Crystal; Space group; System; Functional; Remark; Result
monoclinic zirconium cobalt platinum silicide Zr₂CoPtSi₂; C2/m; -; HISS; -; computed VBM–CBM gap 0.00 eV
hexagonal tantalum iron antimonide TaFeSb; P6₃mc; -; hybrid DFT (HSE06); doubtful: it includes the strain energy of another functional's geometry; E_f 0.33 eV/atom
tetragonal lithium tungsten sulfide Li₂WS₄; I4̄2m; -; DFT (LDA); doubtful: it includes the strain energy of another functional's geometry; E_f -0.88 eV/atom
ZrRuCo4; F-43m; -; DFT (PBEsol); -; computed VBM–CBM gap 0.00 eV
tetragonal intermetallic Ru₂NiGa₂; I4mm; same cell size and shape as Ru₂NiAl₂; revTPSS; -; N(E) within ~0.2 eV of EF 1.226 states/eV per atom
ScTiFe2C; P4/mmm; -; PET-OMat-S (machine-learned potential); -; "isotropic shear modulus μ (Hill approximation) 46.18 GPa; Hill-averaged Young's modulus 125.0 GPa; elastic modulus C11 235.2 GPa; elastic modulus C12 131.6 GPa; elastic modulus C13 67.67 GPa; elastic modulus C33 278.3 GPa"
monoclinic Sr₄In₄AsP₃; Pm; -; DFT (r2SCAN); -; E_f -0.91 eV/atom
tetragonal iron manganese silicide Fe₅MnSi₂; P4̄m2; -; AM05; -; magnetization M 0.89 μB/atom